Calculated properties

Compound  Case  Method  Remark  Bader charge of Hf (ground state) [e]  Bader charge of Hf (with the core hole, counting its charge) [e]  Adsorbate's gain of Bader electrons with the core hole (which overstates the charge transfer)
pristine (1̄11) facet of m-HfO₂  Hf atom (in C6H18HfN3; bonded to 3 N, and to 3 O of the surface) of the adsorbed product of the step Hf(NMe2)4 → Hf(NMe2)3* + NMe2*, adsorbed at a surface density of 0.76 × 10¹⁴ per cm²  r2SCAN on r2SCAN+rVV10 geometries  the product may have lower forms  2.46  2.51  0.40